Simulation summary

We ran r2SCAN+rVV10 on a neutral Ni-site vacancy (V$_{Ni}$) in tetragonal TiNiGe (titanium nickel germanide) [P4/nmm] (24-atom supercell, elemental reference states) and found that its formation energy E$_{f}$ is 1.42 eV.
We ran r2SCAN+rVV10 on a neutral Si-site vacancy (V$_{Si}$) (site 5 of 5) in rhombohedral C1 Ge4 Si7 [R3] (24-atom supercell, elemental reference states) and found that its formation energy E$_{f}$ is 1.86 eV.
When a neutral Hf-site vacancy (V$_{Hf}$) (14-fold site) in tetragonal ordered HfPdCuIn$_{0.5}$Ga$_{0.5}$ [P$\bar{4}$m2] (32-atom supercell, elemental reference states) is calculated with PET-OMat-S (machine-learned potential), the formation energy E$_{f}$ is 1.69 eV.
We ran vdW-DF-cx on a neutral Al-on-Cu antisite (site 1 of 5) in Ca2Cu7Al3 [P2/m] (24-atom cell, from the pure elements) (remark: doubtful: it includes the strain energy of another functional's geometry) and found that its formation energy E$_{f}$ is -0.39 eV.
When a neutral Cd-on-Zn antisite defect (Cd$_{Zn}$) in tetragonal ordered Cd$_{0.5}$Zn$_{0.5}$O [P$\bar{4}$m2] (32-atom supercell, elemental reference states) is calculated with HSE06 (remark: doubtful: it includes the strain energy of another functional's geometry), the formation energy E$_{f}$ is 1.20 eV.
We ran MACE-MPA-0 (machine-learned potential) on a neutral O vacancy in YCu6O8 [Fm-3m] (60-atom cell, from the pure elements) and found that its formation energy E$_{f}$ is 2.21 eV.
We ran HSE06 on a neutral Ti interstitial in Hf2TiGeO8 [P2] (36-atom cell, from the pure elements) and found that its formation energy E$_{f}$ is 0.43 eV.
We ran BEEF-vdW on a neutral As-site vacancy (V$_{As}$) (site 2 of 4) in orthorhombic Al5 As8 B1 Ga2 [Fmm2] (32-atom supercell, elemental reference states) (remark: doubtful: it includes the strain energy of another functional's geometry) and found that its formation energy E$_{f}$ is 3.56 eV.
When the neutral Hf self-interstitial (Hf$_{i}$) in trigonal ordered HfSnS$_{1.5}$Se$_{2.5}$ [P3m1] (36-atom supercell, elemental reference states) is calculated with r2SCAN+D3(BJ), the formation energy E$_{f}$ is -2.12 eV.
When a neutral In-on-Sn antisite defect (In$_{Sn}$) in trigonal Ag$_{3}$In$_{4}$Sn intermetallic [P3m1] (32-atom supercell, elemental reference states) is calculated with PET-OMat-S (machine-learned potential), the formation energy E$_{f}$ is 0.04 eV.
When a neutral N-site vacancy (V$_{N}$) (next to 2 In, 3 Sc and 1 Y) in monoclinic YSc$_{2}$InN$_{4}$ (yttrium scandium indium nitride) [P2/m] (32-atom supercell, elemental reference states) is calculated with r²SCAN, the formation energy E$_{f}$ is 2.99 eV.
We ran GGA-PBEsol on a neutral Hf-on-Ga antisite defect (Hf$_{Ga}$) (site 3 of 3) in orthorhombic HfGa$_{2}$ intermetallic [Cmmm] (36-atom supercell, Hf-rich conditions) and found that its formation energy E$_{f}$ is 0.42 eV.
We ran MACE-MPA-0+D3(BJ) (machine-learned potential) on a neutral Bi-site vacancy (V$_{Bi}$) (site 4 of 4) in triclinic BiI (bismuth iodide) [P$\bar{1}$] (32-atom supercell, Bi-rich conditions) and found that its formation energy E$_{f}$ is 0.79 eV.
We ran r²SCAN on a neutral Y-site vacancy (V$_{Y}$) (13-fold site) in rhombohedral C1 Se3 Te4 Y8 [R$\bar{3}$m] (32-atom supercell, elemental reference states) and found that its formation energy E$_{f}$ is 1.67 eV.
We ran SG4 on a neutral Cd-site vacancy (V$_{Cd}$) in tetragonal Ca$_{5}$Cu$_{2}$Cd intermetallic [I4/mcm] (32-atom supercell, elemental reference states) (remark: doubtful: it includes the strain energy of another functional's geometry) and found that its formation energy E$_{f}$ is 1.20 eV.
We ran r²SCAN on a neutral Te-site vacancy (V$_{Te}$) (6-fold site) in orthorhombic La$_{4}$Te$_{7}$ (lanthanum telluride) [Cmm2] (33-atom supercell, La-rich conditions) and found that its formation energy E$_{f}$ is -1.26 eV.
When a neutral Sb-on-Se antisite defect (Sb$_{Se}$) (6-fold site) in trigonal Sb2 Se1 [P$\bar{3}$m1] (36-atom supercell, Sb-rich conditions) is calculated with r2SCAN+D3(BJ), the formation energy E$_{f}$ is 0.36 eV.
We ran GGA-PBEsol on a neutral C-on-S antisite in Hf4C3S [P63/mmc] (48-atom cell, from the pure elements) and found that its formation energy E$_{f}$ is 2.68 eV.
When a neutral H interstitial (H$_{i}$) in orthorhombic YbCuPbSe$_{3}$ (ytterbium copper lead selenide) [Cmcm] (36-atom supercell, elemental reference states) is calculated with MACE-MPA-0 (machine-learned potential), the formation energy E$_{f}$ is -0.29 eV.
We ran GGA-PBEsol on a neutral Sn-site vacancy (V$_{Sn}$) (site 2 of 3) in triclinic Pb$_{3}$CdSn$_{3}$Te$_{7}$ (lead cadmium tin telluride) [P1] (28-atom supercell, elemental reference states) and found that its formation energy E$_{f}$ is 1.25 eV.
When a neutral Mo-site vacancy (V$_{Mo}$) in rhombohedral ScMo$_{2}$Fe$_{9}$ intermetallic [R$\bar{3}$m] (36-atom supercell, elemental reference states) is calculated with vdW-DF2 (remark: doubtful: it includes the strain energy of another functional's geometry), the formation energy E$_{f}$ is 1.77 eV.
We ran PET-OMat-S (machine-learned potential) on a neutral Pd-on-Co antisite in CoPd6Zn [P4/mmm] (32-atom cell, from the pure elements) and found that its formation energy E$_{f}$ is -0.26 eV.
When a neutral Ge-on-Ni antisite defect (Ge$_{Ni}$) in hexagonal SrNi$_{2}$Ge (strontium nickel germanide) [P6$_{3}$/mmc] (32-atom supercell, elemental reference states) is calculated with MACE-MPA-0 (machine-learned potential), the formation energy E$_{f}$ is 0.05 eV.
When a neutral N-site vacancy (V$_{N}$) in cubic B1 N3 Zr4 [Pm$\bar{3}$m] (32-atom supercell, elemental reference states) is calculated with r²SCAN (remark: doubtful), the formation energy E$_{f}$ is 3.79 eV.